Calculated properties

We ran r2SCAN+rVV10 on chalcostibite copper antimony disulfide and found that its exfoliation energy is 46.4 meV/Å².
We ran r2SCAN+rVV10 on a (221)-oriented Sc₃TlO surface (Pm3̄m, #221) and found that its work function is 3.62 eV.
When In₅Bi₂Te (I4/mcm, #140) (start: r²SCAN) is calculated with G₀W₀@r2SCAN, the lifetime of electrons at 2 eV by G0W0 is 12.6 fs, the inelastic mean free path of electrons at 2 eV by G0W0 is 8.5 nm, the lifetime of holes at 2 eV by G0W0 is 5.6 fs, the inelastic mean free path of holes at 2 eV by G0W0 is 3.4 nm and the inelastic mean free path of electrons at 5 eV by G0W0 is 1.4 nm.
We ran r2SCAN+rVV10 on HgGaSbTe (R3m, #160) (remark: without scattering by electrons) and found that its lattice thermal conductivity along a at 300 K by the Boltzmann equation in r2SCAN is 2.21 W/(m K), its lattice thermal conductivity along b at 300 K by the Boltzmann equation in r2SCAN is 2.21 W/(m K), its lattice thermal conductivity along c at 300 K by the Boltzmann equation in r2SCAN is 1.23 W/(m K), its mean lattice thermal conductivity with one isotope of each element at 300 K by the Boltzmann equation in r2SCAN is 1.90 W/(m K) and its lattice thermal conductivity in its best direction at 300 K by the Boltzmann equation in r2SCAN is 2.21 W/(m K).
We ran HSE06 on ordered Ga₀.₅Al₁.₅O₃ (P1̄, #2) and found that its static dielectric constant is 8.9.
When Dy₂YTaO₇ (Cmcm, #63) is calculated with HSE06 (remark: 4f levels left out), the calculated least direct gap is 5.22 eV.
We ran r2SCAN on K₂HgSnSe₄ (I4̄2m, #121) and found that its bulk modulus is 23 GPa.
We ran HSE06 on Li₂HgSiSe₄ (I4̄2m, #121) and found that its calculated least direct gap is 2.31 eV, its density is 4.83 g/cm³ and its energy above competing phases is -7 meV/atom.
We ran r2SCAN on gamma-trizinc bis(orthophosphate) (P2₁/c, #14) and found that its electronic permittivity by r2SCAN is 2.82.
When Pd₅Ge₂ (C2/c, #15) is calculated with linear response in r2SCAN, the electron-phonon coupling λ is 0.463.
We ran r2SCAN on HgGa₂O₄ (Fd3̄m, #227) and found that its volume is 11.7 Å³/atom.
We ran HSEsol on ScInS₃ (Cmc2₁, #36) and found that its calculated least direct gap is 2.84 eV, its calculated band gap with spin-orbit coupling is 2.74 eV, its density is 3.64 g/cm³ and its energy above competing phases is 45 meV/atom.
We ran r2SCAN+rVV10 on CePt₂B₂C (I4/mmm, #139) and found that its bulk modulus is 203 GPa.
We ran full matrix elements in PBEsol, on HSE06's bands on Zn₂Al₂S₅ (C2, #5) (carriers: electrons) and found that its electron mobility from full matrix elements is 140 cm²/(V s).
When a (001)-oriented BaY₂O₂ surface (I4/mmm, #139) is calculated with r2SCAN+rVV10, the surface energy is 0.75 J/m2.
When Pd₄As₃Se₅ (R3, #146) is calculated with Meep, on r2SCAN+rVV10, the wire-grid extinction ratio at 248 nm is 22.3 dB and the wire-grid transmittance at 248 nm is 44 %.
We ran r2SCAN+U on HfSnO₄ (P2/c, #13) and found that its formation energy is -2.90 eV/atom.
When a (010)-oriented Y₂SbSe surface (Pmmn, #59) is calculated with r2SCAN, the surface energy is 0.52 J/m2.
When disilver trioxide (Ag₂O₃) (Fdd2, #43) is calculated with Slack's formula on r2SCAN's elastic constants, the lattice thermal conductivity at 300 K by Slack's formula is 2.65 W/(m K).
We ran r2SCAN on chalcopyrite copper gallium telluride (temperature: 300) and found that its lattice thermal conductivity in its best direction at 300 K by the Boltzmann equation in r2SCAN is 11.89 W/(m K), its mean lattice thermal conductivity with one isotope of each element at 300 K by the Boltzmann equation in r2SCAN is 12.13 W/(m K), its share of the heat-carrying phonons' scattering that is by four-phonon collisions at 300 K by the Boltzmann equation in r2SCAN is 14.9 %, its free path beyond which half of the heat is carried at 300 K by the Boltzmann equation in r2SCAN is 173.4 nm, its lattice thermal conductivity along a at 300 K by the Boltzmann equation in r2SCAN is 11.89 W/(m K) and its lattice thermal conductivity along b at 300 K by the Boltzmann equation in r2SCAN is 11.89 W/(m K). Experiment gives CuGaTe2 (I-42d) a thermal conductivity of 6.4 W/(m K) (chalcopyrite).
When Mg₂ZnSe₂S (Cmc2₁, #36) is calculated with r2SCAN+rVV10, the density is 3.56 g/cm³, the energy above competing phases is 46 meV/atom and the cohesive energy is 3.59 eV/atom.
We ran r2SCAN on Zr₅Zn₄ (P6₃/mcm, #193) and found that its density is 6.92 g/cm³, its energy above competing phases is 55 meV/atom, its cohesive energy is 4.05 eV/atom and its states at Fermi level is 0.68 per eV per atom.
We ran r2SCAN on Ba₂CrNbO₆ (R3̄m, #166) and found that its density is 6.21 g/cm³, its energy above competing phases is 49 meV/atom and its cohesive energy is 6.11 eV/atom.
When zircon-type calcium chromate is calculated with r2SCAN, the shear modulus is 31 GPa and the Young's modulus is 82 GPa.